We ran r²SCAN+rVV10 on a Cl atom (bonded to Hf of the surface) of reacted Si2Cl6 (split into Cl4Si2 (on Hf and O) and 2 × Cl (on Hf)) on clean m-HfO2(-111) (areal coverage of 0.76 per square nanometer) (remark: other products may be lower) and found that its bond length Cl-Hf (to the surface) is 2.46 Å and its height above the adsorbate-free surface's top heavy atom is 1.0 Å.